Calculated properties

DFT-PBEsol gives the (110) surface of FeNi2Zn [Pmmm] (6.1 Å film) an average nearest-neighbour interatomic distance of 2.424 Å, a film thickness (nucleus to nucleus) of 4.465 Å and a shortest interatomic distance of 2.400 Å.

DFT-PBE predicts that a Cl atom occupying an O lattice site ($\mathrm{Cl_{O}}$) (site 3 of 10) in monoclinic YScSiO$_5$ [C2, #5] (sublattice concentration 1/20) (remark: doubtful: it includes the strain energy of another functional's geometry) has an energy of substitution of 5.55 eV.

PBE+D3(BJ) predicts that a (0001)-oriented surface of rhombohedral InGaO$_3$ [R$\bar{3}$, #148] (14.3 Å thick film) (remark: doubtful: it includes the strain energy of another functional's geometry) has a surface energy γ of 1.36 J/m².

rVV10 predicts that neutral O in an interstitial position ($\mathrm{O_{i}}$) in hexagonal ZrMoSe$_4$ [P$\bar{6}$m2, #187] (24-site supercell) has a density of states within about 0.4 eV of the Fermi energy of 0.170 states/eV per atom.

DFT-r2SCAN predicts that tetragonal Ba$_4$F$_4$BrClI$_2$ [I4mm, #107] (remark: doubtful) has a harmonic average of the effective mass of holes over crystal directions of 1.304 m₀.

DFT-r2SCAN predicts that a (001)-oriented surface of monoclinic Sn$_4$Ge$_3$ [C2/m, #12] (6.2 Å thick film) (remark: doubtful: it includes the strain energy of another functional's geometry) has a surface energy γ of 0.23 J/m².

DFT (LDA) predicts that a Bi atom occupying a Ge lattice site ($\mathrm{Bi_{Ge}}$) in tetragonal Si$_2$CGe [P$\bar{4}$m2, #115] (sublattice concentration 1/8) (remark: doubtful: it includes the strain energy of another functional's geometry) has an energy of substitution of 2.16 eV.

WC gives a neutral vacant O site ($\mathrm{Va_{O}}$) (site 2 of 5) in orthorhombic Pb$_2$TiSnO$_6$ [Amm2, #38] (30 atoms per supercell, pure elements as reference) (remark: doubtful: it includes the strain energy of another functional's geometry) a formation energy E$_f$ of 2.87 eV.